Relaxed structures from a DFT study of IrCl(CO)3 adsorbed on Al/Ir-terminated IrAl(110) precovered with 5.9 Cl per nm²

They can include metastable forms and reference structures, such as a clean host or a free molecule. Learned potentials proposed many of the starting structures, and made any amorphous part.

A slab (Al32C3Cl7Ir33O3), relaxed in rev-vdW-DF2 with the first 32 atoms held:
78
Lattice="10.4141 0 0 -3.4714 9.8185 0 0 0 25" pbc="T T F"
Ir 0.868 1.227 6
Al 3.471 1.227 6
Ir 6.075 1.227 6
Al 8.678 1.227 6
Al 0 3.682 6
Ir 2.603 3.682 6
Al 5.207 3.682 6
Ir 7.81 3.682 6
Ir -0.868 6.136 6
Al 1.736 6.136 6
Ir 4.339 6.136 6
Al 6.943 6.136 6
Al -1.736 8.591 6
Ir 0.868 8.591 6
Al 3.471 8.591 6
Ir 6.075 8.591 6
Al 0 0 8.126
Ir 2.603 0 8.126
Al 5.207 0 8.126
Ir 7.81 0 8.126
Ir -0.868 2.455 8.126
Al 1.736 2.455 8.126
Ir 4.339 2.455 8.126
Al 6.943 2.455 8.126
Al -1.736 4.909 8.126
Ir 0.868 4.909 8.126
Al 3.471 4.909 8.126
Ir 6.075 4.909 8.126
Ir -2.603 7.364 8.126
Al 0 7.364 8.126
Ir 2.603 7.364 8.126
Al 5.207 7.364 8.126
Ir 0.861 1.222 10.224
Al 3.473 1.239 10.248
Ir 6.058 1.246 10.192
Al 8.652 1.238 10.243
Al -0.001 3.664 10.231
Ir 2.603 3.686 10.22
Ir 7.79 3.701 10.199
Al 1.739 6.131 10.211
Ir -0.906 6.173 10.222
Ir 0.865 8.589 10.207
Al 3.467 8.603 10.226
Al 5.224 3.694 10.297
Ir 4.368 6.117 10.252
Al 6.931 6.138 10.294
Al -1.735 8.609 10.267
Ir 6.088 8.577 10.261
Ir 7.641 0.104 12.216
Ir 9.411 2.506 12.24
Ir 0.943 4.856 12.186
Ir 2.48 7.424 12.186
Ir 2.501 0.126 12.251
Ir 4.425 2.418 12.259
Al 8.686 4.879 12.284
Ir -2.597 7.437 12.425
Al 10.359 0.041 12.525
Ir 6.019 4.963 12.467
Al -0.03 7.384 12.49
Al 5.149 7.421 12.492
Al 5.15 0.004 12.61
Al 3.445 4.916 12.688
Al 1.693 2.491 12.771
Al 6.905 2.458 13.092
Cl 5.158 9.047 14.297
Cl 0.045 1.975 14.441
Cl 3.315 2.988 14.438
Cl 0.087 5.678 14.427
Cl 3.116 6.57 14.383
Cl 0.262 9.425 14.428
C -2.542 7.562 14.458
C 5.976 5.158 14.567
Ir 7.905 5.542 14.582
Cl 6.917 2.156 15.248
O -2.495 8.371 15.321
O 5.179 4.997 15.429
C 8.162 5.082 16.411
O 8.325 4.772 17.505

A slab (Al32C3Cl7Ir33O3), relaxed in rev-vdW-DF2 with the first 32 atoms held:
78
Lattice="10.4141 0 0 -3.4714 9.8185 0 0 0 25" pbc="T T F"
Ir 0.868 1.227 6
Al 3.471 1.227 6
Ir 6.075 1.227 6
Al 8.678 1.227 6
Al 0 3.682 6
Ir 2.603 3.682 6
Al 5.207 3.682 6
Ir 7.81 3.682 6
Ir -0.868 6.136 6
Al 1.736 6.136 6
Ir 4.339 6.136 6
Al 6.943 6.136 6
Al -1.736 8.591 6
Ir 0.868 8.591 6
Al 3.471 8.591 6
Ir 6.075 8.591 6
Al 0 0 8.126
Ir 2.603 0 8.126
Al 5.207 0 8.126
Ir 7.81 0 8.126
Ir -0.868 2.455 8.126
Al 1.736 2.455 8.126
Ir 4.339 2.455 8.126
Al 6.943 2.455 8.126
Al -1.736 4.909 8.126
Ir 0.868 4.909 8.126
Al 3.471 4.909 8.126
Ir 6.075 4.909 8.126
Ir -2.603 7.364 8.126
Al 0 7.364 8.126
Ir 2.603 7.364 8.126
Al 5.207 7.364 8.126
Ir 0.871 1.235 10.224
Al 8.695 1.234 10.231
Ir 6.028 1.251 10.223
Al -0.019 3.703 10.242
Ir 7.785 3.695 10.199
Ir -0.891 6.146 10.191
Al 1.724 6.136 10.226
Al -1.746 8.585 10.248
Ir 0.869 8.594 10.207
Al 3.478 8.59 10.211
Ir 6.07 8.59 10.221
Al 3.455 1.221 10.266
Ir 2.621 3.674 10.261
Al 5.201 3.692 10.295
Ir 4.367 6.116 10.252
Al 6.937 6.116 10.297
Ir 9.453 2.564 12.239
Ir 0.713 5.034 12.215
Ir 2.506 7.461 12.186
Ir 4.414 9.765 12.186
Ir 2.451 0.054 12.251
Al 6.973 2.458 12.286
Ir -2.54 7.294 12.259
Ir 4.27 2.423 12.425
Al 5.179 0.021 12.492
Al 1.678 2.493 12.527
Al 3.398 4.945 12.492
Ir 6.006 4.944 12.468
Al -0.023 7.415 12.609
Al 5.191 7.387 12.689
Al 10.366 0.028 12.767
Al 8.663 4.942 13.092
Cl 1.867 4.396 14.297
Cl 6.829 0.482 14.428
Cl -0.109 1.753 14.44
Cl 3.522 7.147 14.383
Cl 6.966 8.152 14.436
Cl -0.12 8.885 14.428
C 4.169 2.329 14.458
Ir 6.083 2.974 14.584
C 5.806 4.921 14.567
Cl -1.465 5.027 15.249
O 3.42 2.017 15.32
O 5.692 5.726 15.428
C 6.594 2.881 16.415
O 6.935 2.825 17.511

A slab (Al32C3Cl7Ir33O3), relaxed in rev-vdW-DF2 with the first 32 atoms held:
78
Lattice="10.4141 0 0 -3.4714 9.8185 0 0 0 25" pbc="T T F"
Ir 0.868 1.227 6
Al 3.471 1.227 6
Ir 6.075 1.227 6
Al 8.678 1.227 6
Al 0 3.682 6
Ir 2.603 3.682 6
Al 5.207 3.682 6
Ir 7.81 3.682 6
Ir -0.868 6.136 6
Al 1.736 6.136 6
Ir 4.339 6.136 6
Al 6.943 6.136 6
Al -1.736 8.591 6
Ir 0.868 8.591 6
Al 3.471 8.591 6
Ir 6.075 8.591 6
Al 0 0 8.126
Ir 2.603 0 8.126
Al 5.207 0 8.126
Ir 7.81 0 8.126
Ir -0.868 2.455 8.126
Al 1.736 2.455 8.126
Ir 4.339 2.455 8.126
Al 6.943 2.455 8.126
Al -1.736 4.909 8.126
Ir 0.868 4.909 8.126
Al 3.471 4.909 8.126
Ir 6.075 4.909 8.126
Ir -2.603 7.364 8.126
Al 0 7.364 8.126
Ir 2.603 7.364 8.126
Al 5.207 7.364 8.126
Ir 0.871 1.235 10.226
Al 8.694 1.236 10.23
Ir 6.027 1.253 10.223
Al -0.018 3.704 10.242
Ir 7.783 3.696 10.199
Ir -0.89 6.146 10.191
Al 1.724 6.137 10.228
Al -1.745 8.584 10.246
Ir 0.87 8.594 10.205
Al 3.478 8.591 10.212
Ir 6.07 8.591 10.222
Al 3.455 1.222 10.265
Ir 2.62 3.675 10.261
Al 5.2 3.694 10.296
Ir 4.366 6.117 10.252
Al 6.937 6.117 10.297
Ir 2.459 0.051 12.247
Ir 9.45 2.569 12.236
Ir 0.716 5.034 12.217
Ir 2.508 7.465 12.187
Ir 4.413 9.772 12.186
Al 6.971 2.461 12.289
Ir -2.538 7.294 12.257
Ir 4.266 2.424 12.426
Al 5.179 0.023 12.489
Al 1.675 2.49 12.534
Al 3.398 4.946 12.494
Ir 6.004 4.948 12.47
Al -0.022 7.415 12.611
Al 10.368 0.024 12.74
Al 5.192 7.391 12.692
Al 8.663 4.945 13.094
Cl 1.883 4.428 14.303
Cl 6.844 0.496 14.432
Cl -0.054 1.77 14.418
Cl 3.529 7.17 14.386
Cl 6.966 8.162 14.43
Cl -0.115 8.885 14.429
C 4.169 2.332 14.461
Ir 6.081 2.982 14.587
C 5.803 4.928 14.57
O 3.418 2.02 15.322
Cl -1.463 5.022 15.251
O 5.69 5.736 15.43
C 6.585 2.886 16.419
O 6.925 2.827 17.515

A slab (Al32C3Cl7Ir33O3), relaxed in rev-vdW-DF2 with the first 32 atoms held:
78
Lattice="10.4141 0 0 -3.4714 9.8185 0 0 0 25" pbc="T T F"
Ir 0.868 1.227 6
Al 3.471 1.227 6
Ir 6.075 1.227 6
Al 8.678 1.227 6
Al 0 3.682 6
Ir 2.603 3.682 6
Al 5.207 3.682 6
Ir 7.81 3.682 6
Ir -0.868 6.136 6
Al 1.736 6.136 6
Ir 4.339 6.136 6
Al 6.943 6.136 6
Al -1.736 8.591 6
Ir 0.868 8.591 6
Al 3.471 8.591 6
Ir 6.075 8.591 6
Al 0 0 8.126
Ir 2.603 0 8.126
Al 5.207 0 8.126
Ir 7.81 0 8.126
Ir -0.868 2.455 8.126
Al 1.736 2.455 8.126
Ir 4.339 2.455 8.126
Al 6.943 2.455 8.126
Al -1.736 4.909 8.126
Ir 0.868 4.909 8.126
Al 3.471 4.909 8.126
Ir 6.075 4.909 8.126
Ir -2.603 7.364 8.126
Al 0 7.364 8.126
Ir 2.603 7.364 8.126
Al 5.207 7.364 8.126
Ir 0.861 1.219 10.213
Al 3.474 1.211 10.233
Ir 6.095 1.206 10.21
Al 8.69 1.226 10.231
Al 0.014 3.679 10.213
Ir 2.638 3.665 10.223
Ir -0.882 6.146 10.232
Al 1.758 6.139 10.214
Ir 0.868 8.592 10.228
Al 5.203 3.673 10.274
Ir 7.768 3.72 10.253
Ir 4.388 6.117 10.253
Al 6.946 6.135 10.269
Al -1.739 8.577 10.262
Al 3.475 8.591 10.259
Ir 6.104 8.567 10.255
Ir -0.731 2.414 12.203
Ir 0.835 4.967 12.182
Ir 2.697 7.267 12.235
Ir -0.769 9.716 12.224
Ir 7.828 0.041 12.29
Ir 4.256 2.435 12.252
Al 6.955 2.414 12.344
Ir -2.539 7.254 12.447
Al -1.652 4.832 12.529
Ir 6.084 4.861 12.524
Al 5.184 7.436 12.465
Al -3.426 9.815 12.502
Al 1.756 2.435 12.619
Al 3.47 4.859 12.589
Al 0.062 7.343 12.576
Al 1.778 9.765 12.697
Cl 1.558 0.581 14.396
Cl 4.873 1.443 14.45
Cl 9.028 3.398 14.387
Cl 1.892 4.28 14.384
C 6.184 4.467 14.387
C -2.21 6.921 14.42
Cl 1.57 7.801 14.403
Cl 7.893 0.14 14.674
Ir 6.204 6.854 14.657
O -1.342 6.828 15.226
O 6.23 3.92 15.413
Cl 4.312 6.296 15.883
C 6.384 8.279 15.866
O 6.596 9.001 16.731

A slab (Al32C3Cl7Ir33O3), relaxed in rev-vdW-DF2 with the first 32 atoms held:
78
Lattice="10.4141 0 0 -3.4714 9.8185 0 0 0 25" pbc="T T F"
Ir 0.868 1.227 6
Al 3.471 1.227 6
Ir 6.075 1.227 6
Al 8.678 1.227 6
Al 0 3.682 6
Ir 2.603 3.682 6
Al 5.207 3.682 6
Ir 7.81 3.682 6
Ir -0.868 6.136 6
Al 1.736 6.136 6
Ir 4.339 6.136 6
Al 6.943 6.136 6
Al -1.736 8.591 6
Ir 0.868 8.591 6
Al 3.471 8.591 6
Ir 6.075 8.591 6
Al 0 0 8.126
Ir 2.603 0 8.126
Al 5.207 0 8.126
Ir 7.81 0 8.126
Ir -0.868 2.455 8.126
Al 1.736 2.455 8.126
Ir 4.339 2.455 8.126
Al 6.943 2.455 8.126
Al -1.736 4.909 8.126
Ir 0.868 4.909 8.126
Al 3.471 4.909 8.126
Ir 6.075 4.909 8.126
Ir -2.603 7.364 8.126
Al 0 7.364 8.126
Ir 2.603 7.364 8.126
Al 5.207 7.364 8.126
Ir 0.868 1.215 10.213
Al 3.475 1.236 10.211
Al -0.012 3.682 10.236
Ir 2.58 3.708 10.218
Al 5.207 3.695 10.22
Ir 7.814 3.672 10.209
Ir -0.872 6.138 10.191
Al 6.963 6.123 10.245
Ir 4.314 6.158 10.243
Al -1.733 8.598 10.225
Ir 6.058 8.607 10.248
Ir 6.095 1.212 10.251
Al 8.679 1.211 10.263
Al 1.738 6.13 10.273
Ir 0.934 8.562 10.26
Al 3.489 8.604 10.298
Ir 2.533 0.093 12.189
Ir 4.412 2.435 12.187
Ir 9.443 2.517 12.218
Ir 6.025 4.943 12.247
Ir -2.455 7.306 12.237
Ir 0.909 4.824 12.261
Al 0.014 7.325 12.366
Al 5.332 7.326 12.364
Ir 4.414 9.729 12.417
Al 5.158 0.026 12.54
Al 1.713 2.439 12.535
Al 6.936 2.48 12.53
Al 3.455 4.87 12.548
Ir 2.581 7.354 12.508
Al -3.425 9.799 12.78
Al 8.651 4.888 12.881
Cl 0.068 1.783 14.428
Cl 3.528 3.314 14.411
Cl 0.182 9.663 14.376
Cl 6.958 1.159 14.463
Cl 6.917 4.566 14.536
Cl -0.149 5.116 14.519
C 2.245 7.406 14.453
Cl -2.823 8.089 14.519
Ir 4.292 7.843 14.595
O 1.546 7.27 15.391
C 4.418 6.437 15.828
C 5.196 8.944 15.861
O 4.548 5.594 16.599
O 5.616 9.58 16.72

A slab (Al32C3Cl7Ir33O3), relaxed in rev-vdW-DF2 with the first 32 atoms held:
78
Lattice="10.4141 0 0 -3.4714 9.8185 0 0 0 25" pbc="T T F"
Ir 0.868 1.227 6
Al 3.471 1.227 6
Ir 6.075 1.227 6
Al 8.678 1.227 6
Al 0 3.682 6
Ir 2.603 3.682 6
Al 5.207 3.682 6
Ir 7.81 3.682 6
Ir -0.868 6.136 6
Al 1.736 6.136 6
Ir 4.339 6.136 6
Al 6.943 6.136 6
Al -1.736 8.591 6
Ir 0.868 8.591 6
Al 3.471 8.591 6
Ir 6.075 8.591 6
Al 0 0 8.126
Ir 2.603 0 8.126
Al 5.207 0 8.126
Ir 7.81 0 8.126
Ir -0.868 2.455 8.126
Al 1.736 2.455 8.126
Ir 4.339 2.455 8.126
Al 6.943 2.455 8.126
Al -1.736 4.909 8.126
Ir 0.868 4.909 8.126
Al 3.471 4.909 8.126
Ir 6.075 4.909 8.126
Ir -2.603 7.364 8.126
Al 0 7.364 8.126
Ir 2.603 7.364 8.126
Al 5.207 7.364 8.126
Ir 0.839 1.247 10.243
Ir 6.068 1.24 10.218
Ir 2.596 3.688 10.221
Al 5.195 3.683 10.247
Ir 7.798 3.691 10.222
Ir -0.882 6.139 10.218
Al 1.724 6.13 10.221
Ir 4.328 6.145 10.197
Al 6.938 6.148 10.247
Ir 0.839 8.612 10.223
Al 3.474 8.604 10.221
Ir 6.067 8.596 10.221
Al 3.457 1.246 10.258
Al 8.661 1.239 10.275
Al -0.017 3.694 10.275
Al -1.758 8.599 10.258
Ir 2.459 0.103 12.249
Ir 5.992 4.968 12.227
Ir 2.572 7.386 12.168
Ir 7.644 0.061 12.262
Ir 4.203 2.578 12.274
Ir 9.371 2.578 12.303
Ir 0.754 5.046 12.262
Ir 7.648 7.452 12.274
Al 5.121 0.058 12.431
Al -0.084 7.426 12.431
Al 10.32 0.061 12.515
Al 1.646 2.523 12.512
Al 6.849 2.489 12.597
Al 3.408 4.97 12.607
Al 8.615 4.985 12.597
Al 5.129 7.403 12.607
Cl 0.236 9.038 14.3
Cl 0.047 1.8 14.405
Cl 5.397 2.282 14.473
Cl 1.938 4.859 14.465
Cl -2.088 6.424 14.473
Cl 4.737 8.823 14.465
O 7.655 3.791 16.588
C 6.717 4.455 16.699
Ir 5.205 5.525 16.892
C 4.048 3.987 17.075
Cl 3.303 6.869 17.093
C 6.268 7.128 17.076
O 3.355 3.102 17.277
O 6.872 8.077 17.279

A slab (Al32C3Cl7Ir33O3), relaxed in rev-vdW-DF2 with the first 32 atoms held:
78
Lattice="10.4141 0 0 -3.4714 9.8185 0 0 0 25" pbc="T T F"
Ir 0.868 1.227 6
Al 3.471 1.227 6
Ir 6.075 1.227 6
Al 8.678 1.227 6
Al 0 3.682 6
Ir 2.603 3.682 6
Al 5.207 3.682 6
Ir 7.81 3.682 6
Ir -0.868 6.136 6
Al 1.736 6.136 6
Ir 4.339 6.136 6
Al 6.943 6.136 6
Al -1.736 8.591 6
Ir 0.868 8.591 6
Al 3.471 8.591 6
Ir 6.075 8.591 6
Al 0 0 8.126
Ir 2.603 0 8.126
Al 5.207 0 8.126
Ir 7.81 0 8.126
Ir -0.868 2.455 8.126
Al 1.736 2.455 8.126
Ir 4.339 2.455 8.126
Al 6.943 2.455 8.126
Al -1.736 4.909 8.126
Ir 0.868 4.909 8.126
Al 3.471 4.909 8.126
Ir 6.075 4.909 8.126
Ir -2.603 7.364 8.126
Al 0 7.364 8.126
Ir 2.603 7.364 8.126
Al 5.207 7.364 8.126
Ir 0.863 1.222 10.218
Al 3.475 1.237 10.247
Ir 6.059 1.241 10.192
Al 8.656 1.239 10.239
Al 0 3.664 10.236
Ir 2.598 3.687 10.22
Ir 7.788 3.703 10.203
Al 1.731 6.128 10.233
Ir 4.352 6.135 10.222
Ir -0.899 6.165 10.222
Ir 0.881 8.574 10.235
Al 3.468 8.602 10.243
Al 5.224 3.694 10.286
Al 6.934 6.144 10.286
Al -1.729 8.609 10.265
Ir 6.089 8.582 10.258
Ir 2.503 0.132 12.245
Ir 7.651 0.115 12.224
Ir 9.42 2.503 12.237
Ir 0.934 4.841 12.217
Ir 4.439 2.417 12.251
Al 8.679 4.875 12.312
Ir 2.59 7.347 12.265
Ir 6.01 4.996 12.44
Ir -2.567 7.425 12.405
Al 10.383 0.034 12.538
Al 3.449 4.877 12.526
Al 0.001 7.368 12.476
Al 5.178 7.45 12.483
Al 1.704 9.815 12.572
Al 1.69 2.471 12.816
Al 6.912 2.486 13.07
Cl 5.259 9.12 14.282
Cl 3.341 3.035 14.423
C -2.519 7.543 14.438
Cl 0.267 9.394 14.369
Cl 0.045 2.06 14.469
C 5.854 5.318 14.52
Cl 0 5.56 14.451
Ir 7.806 5.533 14.611
Cl 2.748 7.156 14.624
Cl 6.944 2.317 15.245
O 4.964 5.308 15.303
O -2.433 8.361 15.292
C 7.991 5.215 16.478
O 8.108 4.994 17.599

A slab (Al32Cl6Ir32), relaxed in rev-vdW-DF2 with the first 32 atoms held:
70
Lattice="10.4141 0 0 -3.4714 9.8185 0 0 0 25" pbc="T T F"
Ir 0.868 1.227 6
Al 3.471 1.227 6
Ir 6.075 1.227 6
Al 8.678 1.227 6
Al 0 3.682 6
Ir 2.603 3.682 6
Al 5.207 3.682 6
Ir 7.81 3.682 6
Ir -0.868 6.136 6
Al 1.736 6.136 6
Ir 4.339 6.136 6
Al 6.943 6.136 6
Al -1.736 8.591 6
Ir 0.868 8.591 6
Al 3.471 8.591 6
Ir 6.075 8.591 6
Al 0 0 8.126
Ir 2.603 0 8.126
Al 5.207 0 8.126
Ir 7.81 0 8.126
Ir -0.868 2.455 8.126
Al 1.736 2.455 8.126
Ir 4.339 2.455 8.126
Al 6.943 2.455 8.126
Al -1.736 4.909 8.126
Ir 0.868 4.909 8.126
Al 3.471 4.909 8.126
Ir 6.075 4.909 8.126
Ir -2.603 7.364 8.126
Al 0 7.364 8.126
Ir 2.603 7.364 8.126
Al 5.207 7.364 8.126
Ir 0.869 1.226 10.211
Al 3.463 1.228 10.231
Ir 6.068 1.233 10.19
Al 8.689 1.22 10.236
Al 5.204 3.689 10.231
Ir 7.809 3.67 10.225
Ir -0.88 6.145 10.21
Ir 4.34 6.137 10.211
Ir 0.877 8.596 10.224
Al 3.482 8.584 10.236
Al -0.017 3.689 10.262
Ir 2.571 3.705 10.253
Al 6.935 6.128 10.253
Al 1.723 6.151 10.263
Al -1.73 8.6 10.254
Ir 6.085 8.584 10.25
Ir 7.804 0.006 12.212
Ir 4.343 2.451 12.208
Ir 2.469 0.109 12.257
Ir 9.419 2.504 12.257
Ir 0.725 5.011 12.281
Ir 5.923 4.997 12.255
Ir -2.54 7.316 12.252
Ir 2.513 7.47 12.258
Al 3.417 4.964 12.449
Al 5.167 0.052 12.499
Al 1.668 2.485 12.45
Al 6.882 2.476 12.514
Al 8.598 4.904 12.567
Al -0.021 7.441 12.585
Al 10.375 0.043 12.709
Al 5.152 7.384 12.713
Cl 1.987 4.118 14.301
Cl 6.953 4.236 14.42
Cl 6.9 7.997 14.445
Cl 0.023 9.169 14.425
Cl -0.388 1.608 14.503
Cl 3.557 7.197 14.505
